[r2SCAN] α-Na2PtO3: formation energy from the elements = -1.33 eV atom⁻¹
[r2SCAN] Sc3As2 (Pnma): N_3d(EF) of Sc in states/(eV·Sc atom) = 0.92, N_4s(EF) of As in states/(eV·As atom) = 0.005, N_4p(EF) of As in states/(eV·As atom) = 0.070
[r2SCAN] BaSiF (R-3m, #166): ⟨q_Bader⟩(Ba) = 1.48 e, ⟨q_Bader⟩(Si) = -0.62 e, ⟨q_Bader⟩(F) = -0.86 e
[r²SCAN+rVV10] Ba2MnZrSe5 (Cmc21): single-crystal elastic constant C44 = 19.1 GPa, single-crystal elastic constant C55 = 31.3 GPa, single-crystal elastic constant C66 = 27.9 GPa